Computed values

crystal; symmetry; system; theory; remark; result
phenol adsorbed on bare TiN(100); -; coverage 0.86 per nm², intact; r2SCAN+rVV10; this method missed its lab check; electronic adsorption energy ΔE_ads, exothermic negative -1.12 eV
Mo(CO)5 on Si-terminated hexagonal MoSi2(10-11); -; -; rev-vdW-DF2; "this method missed its lab check; the surface itself rearranges"; formation energy (reference phases: Mo(s), CH4(g), H2O(g), H2(g)) 7.97 eV
the aqueous cleavage of the Si-N bond of Si(NHSiH3)2F-NHSiH3 (a cluster model of silicon nitride) by two HF; -; 3 further explicit waters, etchant at 1 mol/L, its parts already together, associative path; ωB97M-V/C-PCM//B3LYP-D4; "this method missed its lab check; the change with temperature is unreliable; ωB97M-V's Si-N barriers are far below those from measured etch rates"; log10 of the per-bond transition state theory rate in s⁻¹ at 80 °C with 1 M preformed etchant complex 3.9
free-standing (001) slab of antipolar orthorhombic (Pbca) ZrO2 with 6 cation layers; -; indexing cell 10.1 × 5.3 × 5.1 Å, biaxial strain: +1.5%, adsorbates: none; r2SCAN on r2SCAN+rVV10 geometries; not checked against measurements; "surface energy σ (mean of both faces, relative to the equally strained crystal) 1.70 J/m^2; energy above the unstrained bulk P21/c phase 539.2 meV per cation; bulk energy difference ΔE (equally strained parent crystal minus unstrained monoclinic P21/c) 56.3 meV per cation; absolute difference in E_vac between the top and bottom surfaces 0.00 eV"
amorphous InGaZnO_x (In/Ga/Zn molar ratio 1/3/6); -; Zn atom (bonded to 4 O at 1.90 to 2.04 Å) (the lower in coupling of 2 such), quenched, defect-free, sample ID 1; HSE06 on r2SCAN geometries; "such values missed their lab check; a learned potential made the glass"; ⁶⁷Zn NQCC (C_Q) 24.2 MHz
gas-phase dissociation SiH3(CH2tBu)⁺ → SiH3 + CH2tBu⁺ (rearranged); -; -; ωB97M-V//ωB97X-D3(BJ); not checked against measurements; 0 K dissociation energy 0.61 eV
gaseous Fe(CO)3(CNMe); -; name: tricarbonyl(methyl isocyanide)iron; ωB97M-V//ωB97X-D3(BJ); a ground state's spin is unsure; ΔE for cation relaxation from the neutral equilibrium structure -0.75 eV
cubic SrTiO3; Pm-3m; Cr on Ti's site; HSE; this method missed its lab check on levels; "zero-phonon line energy E_ZPL for capture of an electron by the defect with charge 0 2.15 eV; Franck–Condon shift for electron capture at charge 0 1.04 eV; average phonon energy ⟨ħω⟩ for electron trapping at a defect of charge 0 87 meV; Huang–Rhys factor S (lower bound, electron capture, q = 0) 11.9; classical electron capture barrier for charge state 0 0.29 eV; luminescence peak if a centre of charge 0 captures an electron radiatively 1.11 eV"
gas-phase reaction AuCl(CO) → AuCl + CO; -; -; a collision-limit estimate on r2SCAN-D4//PBE0-D3(BJ); not checked against measurements; "log10 k_∞ (s⁻¹), upper bound, 200 °C -10.5; log10 k_∞ (s⁻¹), upper bound, 300 °C -5.6; log10 k_∞ (s⁻¹), upper bound, 400 °C -2.1"
NO adlayer on the Ni/Si-terminated NiSi(010) surface (b < a < c); -; slab cell with a surface area of 1.16 nm²; harmonic free energies on r2SCAN+rVV10//rev-vdW-DF2; "not checked against measurements; rough, and ignores reactions; a lower bound, as no denser layer was counted"; equilibrium surface coverage at 200 °C under 10 Pa of NO 8.7 per nm²
(2×1)-reconstructed Si(100) surface with each dimer atom capped by one Cl; -; "C atom (in C4H10Al; bonded to 2 H, C and Al; one of 2 alike) of reacted AlEt3 (split into C4H10AlCl (with Cl from the slab, with no bond to the surface) and C2H5 (on Si)), coverage 0.85 × 10¹⁴ cm⁻²"; r2SCAN ΔSCF on r2SCAN+rVV10 geometries; "its lab check passed, but had no case like this; other products may be lower"; BE(C 1s) relative to E_vac of the surface prior to adsorption (single-line experimental calibration) 288.37 eV
wurtzite GaN; P63mc; interstitial F, charge 0, spin 1/2, about Cs symmetry, nucleus: Ga with 4 N at 1.93 to 1.95 Å, 4.1 Å from the atom with the most spin, mean of 2 alike; HSE; this charge is never the stable one; "integrated spin magnetization in the atom's Voronoi volume 0.002 electrons; p-projected spin magnetization within the atom's PAW sphere 0.001 electrons; d-projected spin magnetization within the atom's PAW sphere 0.001 electrons"